First-principles data

[PBE0-D3(BJ)//ωB97X-D3(BJ) (ωB97X-V for some structures)] gas-phase CH₃OH addition to MoO₂(acac)2 forming MoO(CH₃O)(acac)2(OH), acac: acetylacetonate (remark: not checked against measurements): reaction enthalpy at 298 K = 4.8 kJ/mol
[PW6B95-D3(BJ)//ωB97X-D3(BJ) (ωB97X-V for some structures)] gas-phase protolysis Ni(dmap)2 + N2H4 → Ni(NH2NH)(dmap) + Hdmap, Hdmap: 1-dimethylamino-2-propanol, dmap: 1-dimethylamino-2-propoxide (remark: the same calculation in ωB97M-V missed its lab check on transition metals' reaction enthalpies): reaction enthalpy at 298 K = 79.7 kJ/mol
[PBE0-D3(BJ)//ωB97X-D3(BJ)] GaF₂ + GeH₃F abstraction channel of the gas-phase GaF₃ + GeH₃ reaction: reaction enthalpy at 298 K = -22.4 kJ/mol
[CCSD(T)//ωB97X-D3(BJ)] protonolysis reaction AlCl₃ + CH₃C(O)OH → Al(CH₃C(O)O)Cl₂ + HCl in the gas phase: reaction enthalpy at 298 K = -71.0 kJ/mol
[PBE0-D3(BJ)//ωB97X-D3(BJ)] gas-phase silylation Rh(hfac)(CO)2 + SiH2Cl2 → Rh(SiHCl2)(CO)2 + Hhfac, Hhfac: hexafluoroacetylacetone (enol), hfac: hexafluoroacetylacetonate (remark: not checked against measurements; an atom bridges the metal and another atom in the product): reaction enthalpy at 298 K = 84.1 kJ/mol
[CCSD(T)//ωB97X-D3(BJ)] the gas-phase protolysis ZrH3Cl + H2 → ZrH4 + HCl (remark: the same calculation in ωB97M-V missed its lab check on transition metals' reaction enthalpies): reaction enthalpy at 298 K = 217.0 kJ/mol
[PBE0-D3(BJ)//ωB97X-D3(BJ)] the gas-phase abstraction Ga(C2H5)3 + Cl → Ga(C2H4)(C2H5)2 + HCl: reaction enthalpy at 298 K = -63.6 kJ/mol
[PBE0-D3(BJ)//ωB97X-D3(BJ)] gas-phase reaction Pt(acac)2 + CH₃ → Pt(CH₃C(O)CHC(CH₂)O)(acac) + CH₄, acac: acetylacetonate (remark: the same calculation in ωB97M-V missed its lab check on transition metals' reaction enthalpies): reaction enthalpy at 298 K = -48.1 kJ/mol
[PBE0-D3(BJ)//ωB97X-D3(BJ)] the gas-phase ligand exchange RhF6 + Zn(C2H5)2 → Rh(C2H5)F5 + Zn(C2H5)F (remark: not checked against measurements; a species has a lower, rearranged form; a species is a high-lying quartet, not what would really form): reaction enthalpy at 298 K = -227.5 kJ/mol
[r2SCAN-D4//ωB97X-D3(BJ)] gas-phase reaction BBr₃ + CH₃CH(CH₃)OH → BBr₂OCH(CH₃)₂ + HBr: reaction enthalpy at 298 K = -82.3 kJ/mol
[PW6B95-D3(BJ)//ωB97X-D3(BJ)] gas-phase protolysis Pt(CH3)3Cp + HCl → Pt(CH3)3Cl + CpH (remark: the same calculation in ωB97M-V missed its lab check on transition metals' reaction enthalpies): reaction enthalpy at 298 K = 43.6 kJ/mol
[CCSD(T)//ωB97X-D3(BJ)] gas-phase reaction SiH₂Cl₂ + HBr → SiHBrCl₂ + H₂: reaction enthalpy at 298 K = -74.0 kJ/mol
[CCSD(T)//ωB97X-D3(BJ)] gas-phase oxidative addition IrCp + HI → IrHCpI (remark: the same calculation in ωB97M-V missed its lab check on transition metals' reaction enthalpies; strong spin-orbit coupling is left out): reaction enthalpy at 298 K = -399.7 kJ/mol
[PW6B95-D3(BJ)//ωB97X-D3(BJ)] homogeneous gas reaction in which IrHF₅ and BH₃ swap ligands to yield IrH₂F₄ and BH₂F (remark: not checked against measurements; a species has a lower, rearranged form; strong spin-orbit coupling is left out): reaction enthalpy at 298 K = -291.3 kJ/mol
[ωB97M-V//ωB97X-D3(BJ)] gas-phase reaction HfCp2Cl2 + Si(OH)(NH2)3 → Hf(OSi(NH2)3)CpCl2 + CpH, second reactant: a molecular model of a silanol on nitride; surface modeled: silicon nitride (remark: not checked against measurements; the new group bends back onto the metal, which a surface may not allow): reaction enthalpy at 298 K = -32.3 kJ/mol, Gibbs energy of reaction at 100 °C and 1 bar = -27.2 kJ/mol, Gibbs energy of reaction at 200 °C and 1 bar = -25.0 kJ/mol, Gibbs energy of reaction at 300 °C and 1 bar = -22.6 kJ/mol, Gibbs energy of reaction at 400 °C and 1 bar = -20.0 kJ/mol
[r2SCAN-D4//ωB97X-D3(BJ)] the gas-phase protolysis SiH2I2 + PH3 → PH2SiH2I + HI: reaction enthalpy at 298 K = 51.5 kJ/mol